Computed values

According to HSE06, with r2SCAN's spin-orbit correction, SrLaGaSnO6 [P21] (wavelength: 248, thickness: 2000, diameter: 50, bias: 3, gap: HSE06, bands: semilocal) has a computed band gap in the photodiode of 4.39 eV. At the HSE06, with r2SCAN's spin-orbit correction level, BeIrSbSe2 [Pca21] (wavelength: 430, thickness: 500, diameter: 20, bias: 1.2, gap: HSE06, bands: semilocal) shows a computed band gap in the photodiode of 2.09 eV.